Simulation summary

Crystal & Case & Theory & Remark & Result \\
\hline
low-cristobalite SiO2(101) carrying 4.9 single (Q³) SiOH groups per 100 Å² & reaction La-O-H* + AlMe3 → La-O-AlMe2* + CH4 (next cycle's ligand exchange; following O-H* + LaCp3 → O-La(C5H5)2* + CpH and then O-La(C5H5)2* + H2O → O-La(C5H5)(OH)* + CpH and then O-La(C5H5)(OH)* + H2O → O-La(OH)2* + CpH; the grafted La is bonded to two O and two OH of the surface), 1.63 nm² supercell & HSE06-D3(BJ)//r2SCAN+rVV10 & r2SCAN+rVV10 missed its lab check on barriers; the starting surface has a lower form & barrier height ΔE‡ referenced to the adsorbed reactant state 1.15 eV; energy of the transition state with respect to the infinitely separated reactants -0.83 eV; E(TS) − E(adsorbed products) 1.16 eV \\
Ge(111), with one H on each top Ge atom & etch step (*Ge)2Ge(OH)2 + H2O(g) + NH3(g) → (*Ge)Ge(OH)3 + *GeH + NH3(g) (H2O breaking the Ge-Ge back bond, with NH3 as the proton's relay; once the site has reacted with 1 H2O), 1.25 nm² cell & RPBE//r2SCAN+rVV10 & r2SCAN+rVV10 missed its lab check on barriers; a higher saddle may lie on the way; the saddle covers only a later part of the step & ΔE‡ relative to the adsorbed reactants 2.15 eV; E_TS (relative to separated reactants) 1.79 eV \\